crystal	symmetry	functional	density of states within about 0.2 eV of the Fermi energy [states/eV per atom]
TiNiGe4	F222	r2SCAN+rVV10	0.493